Calculated properties

Within DFT (r2SCAN), YCuAl3 (Pnma) is found to have a plasma frequency of 3.58 eV, a √⟨v_F²⟩ of 5.79 ×10⁵ m/s, an interconnect figure of merit ρλ of 23.1 ×10⁻¹⁶ Ω m², a minimum plasma energy ħω_p of 2.47 eV, a maximum Drude plasma frequency of 4.78 eV and a figure of merit ρλ along the optimal transport axis of 13.5 ×10⁻¹⁶ Ω m².
Within r2SCAN+rVV10, TlPuI4 (C2/m, no. 12) is found to have a magnitude of the Pu spin magnetic moment with spin-orbit coupling of 4.75 μ_B.
YAg2Al2 (P4/nmm, no. 129) was studied in DFT (r2SCAN), where its average Bader charge of Y equals 1.71 e, its average Bader charge of Ag equals -1.91 e and its average Bader charge of Al equals 1.05 e.
Within r2SCAN+rVV10, Sr2MnSbSe5 (Cmc2_1, no. 36) is found to have a stiffness matrix element C44 of 12.5 GPa, a stiffness matrix element C55 of 26.1 GPa and a stiffness matrix element C66 of 19.1 GPa.
Within DFT (r2SCAN), Ba3Pt2In9 (Immm) is found to have a DOS(E_F) of 0.49 per eV per atom.
La2YCoSn (P4/mmm, no. 123) was studied in DFT (r2SCAN), where its N(E_F) including spin-orbit coupling equals 0.52 per eV per atom.
PdPt15Cu4 (P4/mmm) was studied in DFT (r2SCAN), where its formation energy equals -0.1 eV atom⁻¹.
Within hybrid DFT (HSE06), KCo(HCO2)3 (P6322) is found to have a computed bandgap of 4.9 eV.